Computed values

| Formula | Method | Remark | Fragmentation energy at 0 K [eV] |
|---|---|---|---|
| gas-phase dissociation SiF2(NEtMe)⁻ → SiF2⁻ + NEtMe | ωB97M-V//ωB97X-D3(BJ) | not checked against measurements | 3.52 |
| the gas-phase dissociation SnMe3(SiCl3)⁻ → SnMe3⁻ + SiCl3 | ωB97M-V//ωB97X-D3(BJ) | not checked against measurements | 2.03 |